r2SCAN run on monoclinic RaBaWO5 (C2/m) finished: net magnetic moment μ = 0.0 μB/atom
r²SCAN+rVV10 run on tetragonal ordered Sn0.5Ge8.5As (I-4) finished: net magnetic moment μ = 0.0 μB/atom
r²SCAN+rVV10 run on orthorhombic Cd9Te7Se2 (F222) finished: net magnetic moment μ = 0.0 μB/atom
r²SCAN+U run on Cs2NaCeF6 (Fm-3m) (remark: the magnetic order is undecided) finished: net magnetic moment μ = 0.1 μB/atom